DFT (r2SCAN) gives Pb4Cd2Se3S3 [Pmmn, orthorhombic] (2/2 SL) a volume of 26.0 Å³/atom.